Calculated properties

SnZrGe2O8 [P-1]; PBEsol (remark: doubtful: the cell and its end members may not have kept one structure); energy of mixing from SnGeO4 and ZrGeO4 in the P21/c structure: -3.616 meV/atom